shorted MIM capacitor with a wurtzite Al<sub>0.67</sub>Sc<sub>0.33</sub>N(0001) dielectric and Mo(110) electrodes, 8 cation planes thick, ordered alloy with zigzag chains of the rarer cation, bcc Mo strained to fit the film, abrupt single-domain model, with Ta in place of the metal of the electrode's first plane at its top interface, polarized away from the top interface by r2SCAN+rVV10 (remark: the same calculation in HSE06 missed its lab check) => electron barrier (interface that the polarization points away from) 0.75 eV, electron barrier (interface that the polarization points toward) 1.47 eV, hole barrier (interface that the polarization points away from) 2.62 eV, hole barrier (interface that the polarization points toward) 1.90 eV
amorphous oxide with a metal composition of In:Ga:Zn = 5:1:6, In atom (bonded to 5 O and 1 H; to 5 O without the defect; 1.90 Å from the defect) at interstitial H (charge -1; as H on metal; nearest metals In at 1.8 Å, In at 1.9 Å, In at 2.8 Å, Ga at 3.1 Å and In at 3.5 Å) by LAK on r2SCAN geometries (remark: such values missed their lab check, which had only other elements; a learned potential made the glass; usually not the lowest form at this charge; includes a lasting rearrangement of the glass) => quadrupole coupling C_Q of ¹¹⁵In -265 MHz
hydroxylated α-Al2O3(0001), with 5.1 terminal OH and 5.1 bridging OH per nm², C atom (in C9H17N2Zr; bonded to 3 H and N; one of 4 alike) of the adsorbed product of the step O-H* + ZrCp(NMe2)3 → O-Zr(C5H5)(NMe2)2* + HNMe2, coverage 0.73 per nm² by HSE06 ΔSCF on r2SCAN+rVV10 geometries (remark: its lab check passed, but had no case like this; the product may have lower forms) => core-level C 1s binding energy (from the vacuum level of the adsorbate-free surface, calibrated to one measured line) 291.70 eV
Si<sub>0.5</sub>Ge<sub>0.5</sub>(100)-p(2×2) (clean, asymmetric-dimer model), F atom (in BF2; bonded to B; one of 2 alike) of reacted BF3 (split into BF2 (on Ge) and F (on Si)), at a coverage of 0.82/nm² by r2SCAN on r2SCAN+rVV10 geometries (remark: one random arrangement of the alloy; other products may be lower) => Bader charge of F (ground state) -0.83 e, Bader charge of F (with the core hole, counting its charge) -0.03 e, adsorbate's gain of Bader electrons with the core hole (which overstates the charge transfer) 0.51
amorphous In-Ga-Zn oxide (In:Ga:Zn = 1:3:6), Zn atom (bonded to 4 O at 1.96 to 2.02 Å), defect-free, quenched sample 5 by r2SCAN with semicore states (remark: such values missed their lab check; a learned potential made the glass) => quadrupole coupling C_Q of ⁶⁷Zn 6.2 MHz
reaction RhCp(CO)2(g) + 1/2 CH3OH(g) → Rh(s) + CpH(g) + 1/2 HCHO(g) + 2 CO(g) by ωB97M-V with measured sublimation enthalpies (remark: this method missed its lab check) => reaction enthalpy at 298 K 0.76 eV
In-doped cubic ZnS (F-43m) with 6.25% of the Zn sites substituted (1.6×10²¹ cm⁻³), neutral dopants arranged periodically, fixed undoped r2SCAN cell, without spin-orbit interaction by LAK on r2SCAN geometries (remark: not checked against measurements) => shift of the valence band edge on doping (aligned at the host's cores) 0.012 eV, spectral weight kept by the valence band edge 96 %, share of the valence band edge on In 0.7 %, spin splitting of the valence band edge (minority minus majority) 0.030 eV
amorphous Ga-Zn-O with Ga:Zn = 1:5, Ga atom (neighbours O at 1.88, 1.88 and 1.91 Å; H at 2.15 Å; nearest metal Zn at 2.86 Å; 1.57 Å from the defect) with the most spin in its sphere at an O vacancy holding one H (charge 0; as H on metal; the missing O was bonded to 1 Ga and 2 Zn; nearest metals Ga at 1.6 Å, Zn at 1.9 Å, Zn at 1.9 Å, Zn at 2.9 Å and Ga at 3.2 Å) by HSE06 on r2SCAN geometries (remark: not checked against measurements; a learned potential made the glass; it may ionize in a larger cell; this method's Ga and In couplings were 30 to 70% too small in two measured radicals; the isotropic part lacks core polarization; this form is never the stable one in HSE06) => isotropic ⁶⁹Ga hyperfine coupling 1834 MHz, principal ⁶⁹Ga hyperfine value (smallest in size) 1781 MHz, principal ⁶⁹Ga hyperfine value (middle in size) 1784 MHz, principal ⁶⁹Ga hyperfine value (largest in size) 1937 MHz